First-principles data

compound; space group; method; remark; formation energy [eV per atom]
tetragonal YPdRhGe₂; I4̄m2; MS-B86bl; -; -0.90
HfNb2TiC4; P2/m; r2SCAN+SOC; -; -0.90
Si5C3Ge2; Imm2; AM05; doubtful: it includes the strain energy of another functional's geometry; 0.10
orthorhombic CrW₃Si₈; C222; SevenNet-l3i5 (machine-learned potential); -; -0.30
trigonal BaBi₂O₆; P3̄1m; PBEsol+D3(BJ); -; -1.40
monoclinic lead metaantimonate; C2/m; DFT (PBEsol); -; -1.33
orthorhombic HfCu₃Se₂S₂; Cmm2; AM05; -; -0.55
rhombohedral Bi₄S₃SeTe₂; R3m; DFT-LDA; doubtful: it includes the strain energy of another functional's geometry; -0.32
ZnHfN2; I41/amd; DFT (PBEsol); -; -1.06
orthorhombic Ta₅Sn; Cmmm; MACE-MPA-0 (machine-learned potential); -; -0.01
tetragonal Cd₃Zr; P4/mmm; r2SCAN meta-GGA; -; -0.11
cubic Ba₂ZrSnO₆; Fm3̄m; HSE06 hybrid DFT; doubtful: it includes the strain energy of another functional's geometry; -2.91